First-principles data

Q: What does HSE give for the (100) surface of ZnAl (P4/nmm) (4.2 Å film)?
A: The calculated band gap is 0.00 eV.